Calculated properties

Calculations on the intermediate in the aqueous cleavage of the Sn-O bond of Sn(CH3)2(OH)-OSn(OH)2CH3 (a cluster model of a tin-oxo resist) by H2O2 (keeping its O-O bond) (3 further explicit waters, etchant at 1 mol/L, a path on which the metal first binds the new group; at this point: with the bond whole and a new group other than water on the metal) with ωB97M-V/SMD//B3LYP-D4 yield a Sn-O Wiberg bond order (bond to the leaving group) of 0.50, an intrinsic atomic orbital charge on the central Sn of 1.72 e and an intrinsic atomic orbital charge on the leaving O of -0.87 e.

With ωB97M-V/SMD//B3LYP-D4, we obtain for the transition state in the aqueous cleavage of the Sn-O bond of Sn(CH3)(OH)2-OSn(OH)2CH3 (a cluster model of a tin-oxo resist) by water (3 further explicit waters, in pure water, hydrolysis; at this point: Sn-O breaks) a Sn-O Wiberg bond order (bond to the leaving group) of 0.06.